Simulation summary

| Formula | Space group | System | Method | Computed smallest direct gap [eV] |
|---|---|---|---|---|
| KBa2SbO5 | Immm | - | evGW@r²SCAN | 4.981 |
| rubidium palladium selenide Rb₂Pd₃Se₄ | Fmmm, #69 | in the Cs₂Pd₃Se₄ lattice | DFT (r2SCAN) | 1.269 |